We ran r2SCAN on tetragonal La<sub>2</sub>PdCu<sub>4</sub>Ge<sub>3</sub> (P-4m2) and found that its bandwidth of hyperbolic dispersion is 0.00 eV and its interband ε<sub>2</sub> averaged over 800–2500 nm is 33.
We ran r2SCAN on La4Ag3Au (Pm) and found that its bandwidth of hyperbolic dispersion is 0.00 eV and its interband ε<sub>2</sub> averaged over 800–2500 nm is 44.
When ThSi2 (I41/amd) is calculated with r2SCAN, the bandwidth of hyperbolic dispersion is 0.00 eV and the interband ε<sub>2</sub> averaged over 800–2500 nm is 49.
We ran r²SCAN+rVV10 on triclinic Ag<sub>2</sub>PTeSe<sub>4</sub> (P1) and found that its bandwidth of hyperbolic dispersion is 0.33 eV and its interband ε<sub>2</sub> averaged over 800–2500 nm is 6.3.
We ran r2SCAN on rhombohedral Ca<sub>5</sub>Rh<sub>12</sub>Ga<sub>7</sub> (R-3m) and found that its bandwidth of hyperbolic dispersion is 0.00 eV and its interband ε<sub>2</sub> averaged over 800–2500 nm is 46.
We ran r2SCAN on tetragonal CaPdIn<sub>5</sub> (P4/mmm) and found that its bandwidth of hyperbolic dispersion is 0.00 eV and its interband ε<sub>2</sub> averaged over 800–2500 nm is 50.
We ran r2SCAN on orthorhombic Pd<sub>2</sub>InBi (Pbcm) and found that its bandwidth of hyperbolic dispersion is 0.00 eV and its interband ε<sub>2</sub> averaged over 800–2500 nm is 55.
We ran r2SCAN on Mg2Ni3Al (P63/mmc) and found that its bandwidth of hyperbolic dispersion is 0.00 eV and its interband ε<sub>2</sub> averaged over 800–2500 nm is 40.
We ran r2SCAN on Ni2ZnAl2 (P-3m1) and found that its bandwidth of hyperbolic dispersion is 0.00 eV and its interband ε<sub>2</sub> averaged over 800–2500 nm is 20.
When monoclinic La<sub>2</sub>Rh<sub>2</sub>Ga<sub>3</sub> (C2/m) is calculated with r2SCAN, the bandwidth of hyperbolic dispersion is 0.00 eV and the interband ε<sub>2</sub> averaged over 800–2500 nm is 35.
When Sc2Zr2Ag (I4/mmm) is calculated with r2SCAN, the bandwidth of hyperbolic dispersion is 0.00 eV and the interband ε<sub>2</sub> averaged over 800–2500 nm is 45.
When monoclinic Cu<sub>2</sub>Zn<sub>3</sub>Ga (C2/m) is calculated with r2SCAN, the bandwidth of hyperbolic dispersion is 0.00 eV and the interband ε<sub>2</sub> averaged over 800–2500 nm is 36.
When La6AsP2Se3 (C2/m) is calculated with r²SCAN+rVV10, the bandwidth of hyperbolic dispersion is 0.00 eV and the interband ε<sub>2</sub> averaged over 800–2500 nm is 2.8.
We ran r2SCAN on Mg5Cu4Ag (P4/mmm) and found that its bandwidth of hyperbolic dispersion is 0.00 eV and its interband ε<sub>2</sub> averaged over 800–2500 nm is 17.
We ran r2SCAN on Ba5Pt2Zn5 (C2/m) and found that its bandwidth of hyperbolic dispersion is 0.00 eV and its interband ε<sub>2</sub> averaged over 800–2500 nm is 30.
When rhombohedral Zr<sub>2</sub>BCl<sub>2</sub> (R-3m) is calculated with r²SCAN+rVV10, the bandwidth of hyperbolic dispersion is 0.89 eV and the interband ε<sub>2</sub> averaged over 800–2500 nm is 1.2.
We ran r2SCAN on monoclinic La<sub>3</sub>Ni<sub>3</sub>In<sub>8</sub> (C2/m) and found that its bandwidth of hyperbolic dispersion is 0.00 eV and its interband ε<sub>2</sub> averaged over 800–2500 nm is 39.
When orthorhombic Nb<sub>6</sub>MoIr (Amm2) is calculated with r2SCAN, the bandwidth of hyperbolic dispersion is 0.00 eV and the interband ε<sub>2</sub> averaged over 800–2500 nm is 69.
When tetragonal La<sub>2</sub>Ag<sub>3</sub>Al<sub>5</sub> (P-4m2) is calculated with r2SCAN, the bandwidth of hyperbolic dispersion is 0.00 eV and the interband ε<sub>2</sub> averaged over 800–2500 nm is 43.
When Mg5RhCu (Cmcm) is calculated with r2SCAN, the bandwidth of hyperbolic dispersion is 0.00 eV and the interband ε<sub>2</sub> averaged over 800–2500 nm is 39.
We ran r2SCAN on orthorhombic LaHfCu<sub>10</sub> (Pmmm) and found that its bandwidth of hyperbolic dispersion is 0.00 eV and its interband ε<sub>2</sub> averaged over 800–2500 nm is 43.
We ran r2SCAN on monoclinic Cu<sub>3</sub>Ag<sub>2</sub>Al<sub>2</sub> (C2/m) and found that its bandwidth of hyperbolic dispersion is 0.00 eV and its interband ε<sub>2</sub> averaged over 800–2500 nm is 23.
When orthorhombic Sr<sub>2</sub>Au<sub>3</sub>In<sub>2</sub> (Cmcm) is calculated with r2SCAN, the bandwidth of hyperbolic dispersion is 0.00 eV and the interband ε<sub>2</sub> averaged over 800–2500 nm is 37.
We ran r2SCAN on hexagonal Ta<sub>2</sub>Ni<sub>3</sub>Ge (P6<sub>3</sub>/mmc) and found that its bandwidth of hyperbolic dispersion is 0.00 eV and its interband ε<sub>2</sub> averaged over 800–2500 nm is 45.
When orthorhombic FeCo<sub>5</sub> (Cmmm) is calculated with r2SCAN, the bandwidth of hyperbolic dispersion is 0.00 eV and the interband ε<sub>2</sub> averaged over 800–2500 nm is 19.
When monoclinic HfAu<sub>6</sub>Zn<sub>5</sub> (P2/m) is calculated with r2SCAN, the bandwidth of hyperbolic dispersion is 0.00 eV and the interband ε<sub>2</sub> averaged over 800–2500 nm is 59.
When Zr2PdGa8 (P4/mmm) is calculated with r2SCAN, the bandwidth of hyperbolic dispersion is 0.00 eV and the interband ε<sub>2</sub> averaged over 800–2500 nm is 48.
When orthorhombic SrLaAg<sub>10</sub> (Pmmm) is calculated with r2SCAN, the bandwidth of hyperbolic dispersion is 0.00 eV and the interband ε<sub>2</sub> averaged over 800–2500 nm is 34.
When orthorhombic MoNiGa (Imma) is calculated with r2SCAN, the bandwidth of hyperbolic dispersion is 0.00 eV and the interband ε<sub>2</sub> averaged over 800–2500 nm is 44.
When LaNiCuGa5 (Imm2) is calculated with r2SCAN, the bandwidth of hyperbolic dispersion is 0.00 eV and the interband ε<sub>2</sub> averaged over 800–2500 nm is 34.
When monoclinic ScZr<sub>2</sub> (C2/m) is calculated with r2SCAN, the bandwidth of hyperbolic dispersion is 0.00 eV and the interband ε<sub>2</sub> averaged over 800–2500 nm is 42.
When monoclinic BaNi<sub>2</sub>In<sub>2</sub> (C2/m) is calculated with r2SCAN, the bandwidth of hyperbolic dispersion is 0.00 eV and the interband ε<sub>2</sub> averaged over 800–2500 nm is 35.